Simulation summary

LaNa2S3TeY (Pm) was studied in B1WC (remark: doubtful: it includes the strain energy of another functional's geometry), where its alloy formation enthalpy from the P2/m parent compounds Na2LaYS4 and Na2LaYTe4 equals 40.41 meV atom⁻¹.